Simulation summary

1. In2GaTeSe2 (space group Cm), -2% uniaxial strain along [100]: PET-OMat-S+D3(BJ) (machine-learned potential) volume 29.3 Å³ per atom